crystal  space group  system  theory  result
BiSnSbSe4  R3m  neutral Sb vacancy, 28-atom supercell  rev-vdW-DF2  average outward displacement of the defect's nearest neighbors 0.039 Å; largest displacement of a host atom 0.162 Å
PtGe2(010) slab  Pnnm  t_film = 15.5 Å  PBEsol  electron work function 4.63 eV